Simulation summary

## Ni(iPr-dad)2 adsorbed on Al-terminated NiAl(100), iPr-dad: 1,4-diisopropyl-1,4-diazabutadiene
r2SCAN+rVV10//rev-vdW-DF2 results
remark: the same calculation in rev-vdW-DF2 missed its lab check on binding energies
G_ads (harmonic), 10 Pa, 200 °C: -1.98 eV
G_ads (harmonic), 10 Pa, 300 °C: -1.64 eV
G_ads (harmonic), 10 Pa, 400 °C: -1.30 eV

## cyclo[CH₂CH₂CH₂CH₂CH₂] adsorbate on the Al/Cu-terminated (001) surface of CuAl in its η2 phase (axis setting b < c < a)
optB88-vdW//rev-vdW-DF2 results
remark: the same calculation in rev-vdW-DF2 missed its lab check on binding energies
G_ads (harmonic), 10 Pa, 200 °C: 0.62 eV
G_ads (harmonic), 10 Pa, 300 °C: 0.84 eV
G_ads (harmonic), 10 Pa, 400 °C: 1.07 eV